Calculated properties

[rev-vdW-DF2] Hf6CN2 (11-20) surface [P-31m], 8.3 Å slab (remark: doubtful: it includes the strain energy of another functional's geometry): specific surface energy = 2.77 J/m2
[GGA-PBEsol] LaRhGe (110) surface [I4_1md], 4.6 Å slab: specific surface energy = 1.12 J/m2
[WC] Cs2SrMnBr6 (10-10) surface [P-3m1], 20.0 Å slab (remark: doubtful: it includes the strain energy of another functional's geometry): specific surface energy = 0.08 J/m2
[r²SCAN] BaZnSn (11-20) surface [P6_3/mmc], 4.6 Å slab: specific surface energy = 0.67 J/m2
[GGA-PBEsol] TaAl [I41/amd], (100) surface, 9.8 Å film: specific surface energy = 2.33 J/m2
[GGA-PBEsol] La3Ni3Ge2 (001) surface [Cmcm], 7.9 Å slab: specific surface energy = 1.21 J/m2
[GGA-PBEsol] BaAuGe [P-6m2], (11-20) surface, 4.4 Å film: specific surface energy = 0.77 J/m2
[GGA-PBEsol] Sc4CoCu3 (110) surface [P4/mmm], 6.7 Å slab: specific surface energy = 1.50 J/m2